Computed values

C on O's site with added H near the interface of amorphous SiO2 on β-Ga2O3(-201), β-Ga2O3, 3.2 Å from interface 1; r2SCAN (remark: one site in one model; a metastable level in HSE06; the passivant doesn't stay bonded at the defect; its depth differs with its charge; the same calculation in HSE06 missed its lab check); (0/-1) charge transition level above the VBM of β-Ga2O3: 1.36 eV
an O vacancy with added S near the interface of amorphous Al2O3 on β-Ga2O3(-201), 1.1 Å into the amorphous Al2O3 from interface 1; r2SCAN (remark: one site in one model; a metastable level in HSE06; the passivant doesn't stay bonded at the defect; includes a wider rearrangement of the stack; its depth differs with its charge; the same calculation in HSE06 missed its lab check); (+6/+5) charge transition level above the VBM of β-Ga2O3: 1.52 eV